Computed values

At the DFT (r2SCAN) level, PtKTeO₆ (#149) shows a mean Pt spin moment together with the spin it induces in its surroundings of 1 μ_B.
At the DFT (r2SCAN) level, K3PuO4(OH)2·2H2O (P21/c) shows an electron band mass of 41.00 m_0.
According to DFT (r2SCAN), PdNi₃Zr₂HfAs₄ (#6) has a volume per atom of 17 A^3/atom.
At the DFT (r2SCAN) level, Zn₅Rh₆Ta (#65) shows a single-crystal elastic constant C44 of 110 GPa, a single-crystal elastic constant C55 of 107 GPa and a single-crystal elastic constant C66 of 56.4 GPa.